compound, case, method, remark, scissile F–C bond length in the transition structure [Å], ν_imag(TS) (lower bound) [1/cm]
bare Si0.5Ge0.5(100) with buckled dimers (p(2×2)), "etch step CH3F(g) → CH3 (on 1 Ge) + F (on 1 Si) (CH3F breaking its C-F bond), supercell cross-section 1.22 nm²", r²SCAN+rVV10, one random arrangement of the alloy, 1.72, 447